Computed values

Task: estimate the DFT (r2SCAN) result for Zr4In2CO in P-3m1.
Answer: L* (CIELAB colour) 78, a* coordinate in CIELAB color space -3, b* coordinate in CIELAB colour space 1 and chroma in the CIE L*a*b* colour space 3

Q: What does DFT (r2SCAN) give for Mg2AuZn3 in Fmmm?
A: The L* (CIELAB colour) is 86, the a* coordinate in CIELAB color space is 1, the b* coordinate in CIELAB colour space is -6 and the chroma in the CIE L*a*b* colour space is 6.